First-principles data

AlIn3O6(100) (Pna2_1, No. 33) | r²SCAN | surface energy γ: 1.36 J/m2